compound & space group & method & remark & result \\
\hline
Y$_{3}$HfZr$_{2}$N$_{6}$ & #12 & DFT (r2SCAN) & - & elastic stiffness C44 168 GPa; elastic stiffness C55 167 GPa; elastic stiffness C66 156 GPa; elastic stiffness C15 -14.4 GPa; elastic stiffness C25 14.6 GPa; elastic stiffness C35 0.5 GPa \\
C$_{6}$H$_{6}$S$_{6}$ & #14 & r2SCAN+rVV10 & - & elastic stiffness C44 8.3 GPa; elastic stiffness C55 2.6 GPa; elastic stiffness C66 11.2 GPa; elastic stiffness C15 1.0 GPa; elastic stiffness C25 -0.8 GPa; elastic stiffness C35 1.5 GPa \\
LaPd$_{6}$Si$_{4}$ & #187 & DFT (r2SCAN) & - & elastic stiffness C11 236 GPa; elastic stiffness C12 133 GPa; elastic stiffness C13 130 GPa; elastic stiffness C33 228 GPa; elastic stiffness C44 56.1 GPa \\
La$_{6}$As$_{2}$P$_{3}$Se & #12 & r2SCAN+rVV10 & - & elastic stiffness C46 -9.5 GPa \\
NbRuAs & F-43m & DFT (r2SCAN) & - & elastic stiffness C11 279 GPa; elastic stiffness C12 158 GPa; elastic stiffness C44 84.6 GPa \\
Hf3Zn2In & P4/mmm & DFT (r2SCAN) & - & elastic stiffness C11 156 GPa; elastic stiffness C12 90.6 GPa; elastic stiffness C13 96.7 GPa; elastic stiffness C33 139 GPa; elastic stiffness C44 76.3 GPa; elastic stiffness C66 53.1 GPa \\
SrIrCuSi$_{2}$ & #119 & DFT (r2SCAN) & - & elastic stiffness C11 199 GPa; elastic stiffness C12 60.5 GPa; elastic stiffness C13 66.5 GPa; elastic stiffness C33 114 GPa; elastic stiffness C44 77.0 GPa; elastic stiffness C66 32.4 GPa \\
ZrHg$_{3}$ & #221 & DFT (r2SCAN) & - & elastic stiffness C11 104 GPa; elastic stiffness C12 90.5 GPa; elastic stiffness C44 44.4 GPa \\
Y$_{2}$Al$_{3}$Si & #25 & DFT (r2SCAN) & - & elastic stiffness C11 65.2 GPa; elastic stiffness C12 52.2 GPa; elastic stiffness C13 57.3 GPa; elastic stiffness C22 184 GPa; elastic stiffness C23 54.6 GPa; elastic stiffness C33 183 GPa \\
ScCu$_{2}$P$_{2}$ & #164 & DFT (r2SCAN) & - & elastic stiffness C11 201 GPa; elastic stiffness C12 74.3 GPa; elastic stiffness C13 86.6 GPa; elastic stiffness C33 173 GPa; elastic stiffness C44 43.3 GPa; elastic stiffness C14 11.1 GPa \\
C$_{28}$H$_{34}$CuN$_{4}$O$_{6}$ & #2 & r2SCAN+rVV10 & - & elastic stiffness C24 1.4 GPa; elastic stiffness C25 2.4 GPa; elastic stiffness C26 5.5 GPa; elastic stiffness C34 -3.4 GPa; elastic stiffness C35 4.3 GPa; elastic stiffness C36 0.8 GPa \\
MgPtAu & #8 & DFT (r2SCAN) & - & elastic stiffness C44 77.4 GPa; elastic stiffness C55 52.4 GPa; elastic stiffness C66 67.6 GPa; elastic stiffness C15 18.7 GPa; elastic stiffness C25 5.1 GPa; elastic stiffness C35 -18.5 GPa \\
BaGa2SiSe6 & P1 & r2SCAN+rVV10 & - & elastic stiffness C11 71.6 GPa; elastic stiffness C12 19.9 GPa; elastic stiffness C13 10.8 GPa; elastic stiffness C22 68.1 GPa; elastic stiffness C23 21.0 GPa; elastic stiffness C33 71.1 GPa \\
Au2Zn2Sb & I4/mmm & DFT (r2SCAN) & - & elastic stiffness C11 103 GPa; elastic stiffness C12 101 GPa; elastic stiffness C13 81.3 GPa; elastic stiffness C33 170 GPa; elastic stiffness C44 35.7 GPa; elastic stiffness C66 26.9 GPa \\
YFeNiP$_{2}$ & #119 & DFT (r2SCAN) & - & elastic stiffness C11 284 GPa; elastic stiffness C12 65.9 GPa; elastic stiffness C13 90.2 GPa; elastic stiffness C33 221 GPa; elastic stiffness C44 113 GPa; elastic stiffness C66 93.2 GPa \\
BaAgGa$_{3}$ & #107 & DFT (r2SCAN) & - & elastic stiffness C11 90.6 GPa; elastic stiffness C12 24.9 GPa; elastic stiffness C13 43.9 GPa; elastic stiffness C33 82.8 GPa; elastic stiffness C44 36.1 GPa; elastic stiffness C66 25.5 GPa \\
C$_{6}$H$_{4}$Cl$_{2}$N$_{2}$Ni & #62 & r2SCAN+rVV10 & elastically unstable & elastic stiffness C11 36.2 GPa; elastic stiffness C12 10.7 GPa; elastic stiffness C13 12.2 GPa; elastic stiffness C22 47.6 GPa; elastic stiffness C23 6.1 GPa; elastic stiffness C33 39.4 GPa \\
double perovskite Ca$_{3}$ReO$_{6}$ & - & DFT (r2SCAN) & - & elastic stiffness C44 60.2 GPa; elastic stiffness C55 56.3 GPa; elastic stiffness C66 68.9 GPa; elastic stiffness C15 -0.7 GPa; elastic stiffness C25 12.5 GPa; elastic stiffness C35 -11.8 GPa \\
MgIrSn & #216 & DFT (r2SCAN) & - & elastic stiffness C11 165 GPa; elastic stiffness C12 90.2 GPa; elastic stiffness C44 38.0 GPa \\
K2HgGeSe4 & I-42m & r2SCAN+rVV10 & - & elastic stiffness C11 44.9 GPa; elastic stiffness C12 15.6 GPa; elastic stiffness C13 12.3 GPa; elastic stiffness C33 76.9 GPa; elastic stiffness C44 10.8 GPa; elastic stiffness C66 12.7 GPa \\
MgHfBi & #129 & DFT (r2SCAN) & - & elastic stiffness C11 115 GPa; elastic stiffness C12 55.2 GPa; elastic stiffness C13 38.1 GPa; elastic stiffness C33 133 GPa; elastic stiffness C44 31.7 GPa; elastic stiffness C66 62.2 GPa \\
BaN$_{2}$ & #15 & DFT (r2SCAN) & - & elastic stiffness C46 25.2 GPa \\
V$_{4}$MoMn$_{5}$ & #123 & DFT (r2SCAN) & - & elastic stiffness C11 176 GPa; elastic stiffness C12 41.2 GPa; elastic stiffness C13 61.0 GPa; elastic stiffness C33 202 GPa; elastic stiffness C44 77.8 GPa; elastic stiffness C66 79.8 GPa \\
La$_{2}$In$_{3}$Al$_{2}$ & #12 & DFT (r2SCAN) & - & elastic stiffness C11 107 GPa; elastic stiffness C12 37.5 GPa; elastic stiffness C13 36.0 GPa; elastic stiffness C22 113 GPa; elastic stiffness C23 41.0 GPa; elastic stiffness C33 89.1 GPa \\